MgPbSn₂O₆ (space group R3) by MACE-MPA-0 (machine-learned potential) → ΔHf -1.86 eV per atom
Pt₆ZnAl (space group P4/mmm) by PBEsol (remark: doubtful: it includes the strain energy of another functional's geometry) → ΔHf -0.54 eV per atom
NaTl-type LiZn by MACE-MPA-0 (machine-learned potential) → ΔHf -0.22 eV per atom
BiNbSi₂ (space group P6₃mc) by r²SCAN+D3(BJ)-ATM → ΔHf 0.69 eV per atom
TiAl (space group R-3m) by AM05 → ΔHf -0.19 eV per atom; vs measured: TiAl (L10 (γ), P4/mmm): formation enthalpy -75.3 kJ/mol, or -0.39 eV/atom (298 K)
Lu₂AsPO₈ (space group I-4m2) by PBEsol → ΔHf -2.84 eV per atom
Mn₅CdS (space group P4/mmm) by PBEsol → ΔHf 0.12 eV per atom
InGaAlP₃ (space group P3m1) by r²SCAN → ΔHf -0.52 eV per atom
HfV₃O₈ (space group P2/m) by PBEsol → ΔHf -2.69 eV per atom
Cd2ZnN2 (space group I4/mmm) by PET-MAD-S 1.6 (machine-learned potential) → ΔHf 0.29 eV per atom
Mg₂InGaAl₂O₈ (space group Pm) by PBE → ΔHf -2.44 eV per atom
CdZn4S3Se2 (space group R3m) by PET-MAD-S 1.6 (machine-learned potential) → ΔHf -0.90 eV per atom
Cd₃Hg₃P₄ (space group P-42m) by PET-OMat-S (machine-learned potential) → ΔHf 0.29 eV per atom
GaAlCO (space group P3m1) by PBEsol → ΔHf -0.85 eV per atom
Ca₂Cd₂AlAs (space group P-6) by PET-OMat-S (machine-learned potential) → ΔHf -0.50 eV per atom
Rh₃Al₄ (space group Cm) by MACE-MPA-0 (machine-learned potential) → ΔHf -0.77 eV per atom
MgCdInGa₃O₈ (space group R3m) by SevenNet-l3i5 (machine-learned potential) → ΔHf -1.80 eV per atom
Fe₃Ni₂ (space group Immm) by WC (remark: doubtful: it includes the strain energy of another functional's geometry) → ΔHf 0.03 eV per atom
KCrO₂F (space group P2₁/m) by PBE+U → ΔHf -2.06 eV per atom
Hf₃SnS₈, sheet by PBEsol → ΔHf -1.26 eV per atom
MgZnI₄ (space group I4₁/amd) by PET-MAD-S 1.6 (machine-learned potential) → ΔHf -0.50 eV per atom
Nb2SC (space group Imm2) by PBE (remark: doubtful: it includes the strain energy of another functional's geometry) → ΔHf -0.73 eV per atom
W₂Ni₃Co₃ (space group Amm2) by PBEsol → ΔHf -0.11 eV per atom
Be₃C₂Ge (space group P6₃/mmc) by PBEsol → ΔHf 0.50 eV per atom